First-principles data

Task: estimate the r²SCAN result for the (100) face of PtAuCuIn in I-4m2, no. 119 (slab thickness = 9.9 Å).
Answer: WF 4.4 eV